Simulation summary

IGZO (InGaZnO4) (R3m), -1% equibiaxial strain in (0001) by DFT (PBEsol) -> energy relative to the unstrained structure 2.133 meV atom⁻¹, direction-averaged in-plane stress σip (positive for tension) -2.863 GPa